Calculated properties

A Ga_{Si} center (next to 4 C) in CGeSi2 (R3m, rhombohedral) (1 of 16 replaced) was studied in GFN1-xTB (tight binding), where its average DOS within approximately ±0.4 eV of the Fermi level equals 0.121 states/eV per atom.

Within DFT (r2SCAN), copper iron selenide (P-42m, tetragonal) is found to have an average DOS within approximately ±0.4 eV of the Fermi level of 0.130 states/eV per atom and a largest single-site spin moment (m_max) of 3.232 Bohr magnetons.

A V_{Al}^{×} center (next to 8 Al and 4 Mg) in Al3Mg (Cmmm, orthorhombic) (supercell size: 32 atoms) was studied in DFT (PBEsol) (remark: doubtful: the k-mesh, or the interpolation on it, may be too coarse), where its average DOS within approximately ±0.4 eV of the Fermi level equals 0.398 states/eV per atom.

Within r²SCAN+rVV10, HfPtSe2Te2 (P3m1) is found to have an average DOS within approximately ±0.4 eV of the Fermi level of 0.147 states/eV per atom.

Within GFN1-xTB (tight binding), NbS2Se2W (Pmm2, orthorhombic) is found to have an average DOS within approximately ±0.4 eV of the Fermi level of 0.534 states/eV per atom.

A V_{Si}^{×} center (site 4 of 4) in Si4TiZr (Amm2, orthorhombic) (supercell size: 30 atoms) was studied in PW91, where its average DOS within approximately ±0.4 eV of the Fermi level equals 0.298 states/eV per atom.

Within DFT (LDA), Al2CuRu (Cmme, orthorhombic) is found to have an average DOS within approximately ±0.4 eV of the Fermi level of 0.450 states/eV per atom.

O substituting for N (next to 2 Nb, 3 Ta and 1 Ti) in TiTa2Nb2N5 (C2/m) (10% O) was studied in DFT (PBEsol), where its average DOS within approximately ±0.4 eV of the Fermi level equals 0.361 states/eV per atom.